Computed values

GGA-PBE run on Ti5Sn3 [P63/mcm], +2.4% biaxial strain in the (0001) plane finished: N(E) within ~0.4 eV of EF = 0.990 states/eV per atom, strain energy = 16.91 meV/atom, mean in-plane stress σ∥ (positive = tensile) = 5.831 GPa